First-principles data

We ran LDA on monoclinic ZrHfO4 in Pc (remark: doubtful: it includes the strain energy of another functional's geometry) and found that its mixing energy relative to HfO2 and ZrO2 in the P21/c structure is 0.951 meV atom⁻¹.